- MgCs$_6$O$_4$ (P6$_3$mc): HSE06 calculated bandgap 2.8 eV
- CoHg$_4$Ag$_8$Ge$_3$O$_{16}$ (C2): r2SCAN calculated bandgap 0.3 eV
- LiNO2·H2O (P21/c): DD-r2SCANH calculated bandgap 8.0 eV
- SnPbTe$_2$ (P4/mmm): HSEsol (remark: without spin-orbit coupling) calculated bandgap 0.2 eV
- SnGd$_3$O (Pnma): r2SCAN calculated bandgap 0.0 eV
- Hf$_3$GaN$_4$ (Pm$\bar{3}$m): r2SCAN+rVV10 calculated bandgap 0.0 eV
- NbSrO$_4$ (P$\bar{1}$): HSE06 calculated bandgap 4.7 eV
- AuLaBaS$_3$ (Cmcm): HSE06 calculated bandgap 2.5 eV
- ordered Ba$_{0.5}$Ca$_{1.5}$PbO$_4$ (Pm): DD-r2SCANH with spin-orbit coupling calculated bandgap 3.5 eV
- V$_3$Si$_2$O$_8$ (Pc): r2SCAN+U calculated bandgap 0.6 eV
- ordered SnTe$_{0.25}$Se$_{0.75}$ (Pmn2$_1$): HSE06 calculated bandgap 0.5 eV
- SrTbF5 (P21/c): HSE06 (remark: 4f levels left out) calculated bandgap 9.5 eV